formula; space group; method; phonon-limited resistivity along the most conductive direction at 300 K [μΩ-cm]; ratio of the largest to the smallest principal resistivity; electron-phonon resistivity at 77 K in the Ziman approximation [μΩ-cm]; temperature coefficient of resistivity (TCR) due to electron-phonon scattering at 300 K [% per K]; Drude relaxation time at 300 K [fs]; ħω_p (PBEsol) [eV]
ThLaB2N2; Amm2, no. 38; DFT (PBEsol); 6.52; 11.50; 0.74; 0.487; 20.5; 4.70